Simulation summary

| compound | symmetry | case | method | remark | result |
|---|---|---|---|---|---|
| (0001) BaThPd₂P₂ surface | P6₃/mmc | - | r²SCAN | on (0001), next to Ba | Ea(H₂S* dissociation, r2SCAN) 0.04 eV; energy of the H₂S dissociation transition state with the r2SCAN functional -0.703 eV |
| (301) Pd₈Pb surface | I4/mmm | - | r²SCAN | on (301), next to Pd | Ea(H₂S* dissociation, r2SCAN) 0.10 eV; r2SCAN dissociative adsorption energy of H₂S (adjacent fragments) -1.82 eV; energy of the H₂S dissociation transition state with the r2SCAN functional -0.681 eV |
| (110) Sc₄Ni₃Ru surface | P4/mmm | - | r²SCAN | on (110), S nearest to Ru and Sc, H to Ni | Ea(H₂S* dissociation, r2SCAN) 0.17 eV; energy of the H₂S dissociation transition state with the r2SCAN functional -0.976 eV |
| (011̄8) MnNi₄Zn₃ surface | R3̄m | - | r²SCAN | on (01−18), S next to Mn and Ni, H to Mn | Ea(H₂S* dissociation, r2SCAN) 0.02 eV; energy of the H₂S dissociation transition state with the r2SCAN functional -0.486 eV |
| (111) BaPd₂Zn₂ surface | Fddd | - | r²SCAN | on (111), S next to Ba, H to Pd | Ea(H₂S* dissociation, r2SCAN) 0.04 eV |
| (301) CoPd₈ surface | I4/mmm | - | r²SCAN | on (301), next to Pd | Ea(H₂S* dissociation, r2SCAN) 0.15 eV; energy of the H₂S dissociation transition state with the r2SCAN functional -0.629 eV |
| (112) Pd₅AlGe surface | P4/mmm | - | r²SCAN | on (112), nearest to Pd | Ea(H₂S* dissociation, r2SCAN) 0.09 eV; energy of the H₂S dissociation transition state with the r2SCAN functional -0.74 eV; r2SCAN dissociative adsorption energy of H₂S (adjacent fragments) -1.38 eV |
| (114) Pd₄Au₃Zn surface | I4/mmm | - | r²SCAN | on (114), next to Pd | Ea(H₂S* dissociation, r2SCAN) 0.17 eV; r2SCAN dissociative adsorption energy of H₂S (adjacent fragments) -1.35 eV |
| (0001) Sr₃Pd₂Zn₂P₄ surface | P3̄m1 | - | r²SCAN | on (0001), S next to Zn, H to P | Ea(H₂S* dissociation, r2SCAN) 0.33 eV; r2SCAN dissociative adsorption energy of H₂S (adjacent fragments) -0.24 eV; energy of the H₂S dissociation transition state with the r2SCAN functional -0.062 eV |
| (100) half-Heusler ScPdBi surface | F4̄3m | - | r²SCAN | on (100), S next to Pd and Sc, H to Pd | Ea(H₂S* dissociation, r2SCAN) 0.16 eV |
| (0001) La₂Pt₆Al surface | R3̄m | - | r²SCAN | on (0001), S next to La and Pt, H to La | Ea(H₂S* dissociation, r2SCAN) 0.27 eV; energy of the H₂S dissociation transition state with the r2SCAN functional -0.648 eV |
| (101̄) Ca₂Pd₉Ge₃ surface | C2/c | - | r²SCAN | on (10−1), S next to Ca and Pd, H to Pd | Ea(H₂S* dissociation, r2SCAN) 0.15 eV; r2SCAN dissociative adsorption energy of H₂S (adjacent fragments) -1.79 eV; energy of the H₂S dissociation transition state with the r2SCAN functional -0.637 eV |
| CoPt8 | I4/mmm | (301) surface | r²SCAN | on (301), next to Pt | Ea(H₂S* dissociation, r2SCAN) 0.12 eV; r2SCAN dissociative adsorption energy of H₂S (adjacent fragments) -1.56 eV; energy of the H₂S dissociation transition state with the r2SCAN functional -0.784 eV |
| (211) A15 Ti₃Pd surface | - | - | r²SCAN | on (211), nearest to Ti | Ea(H₂S* dissociation, r2SCAN) 0.13 eV; energy of the H₂S dissociation transition state with the r2SCAN functional -0.963 eV |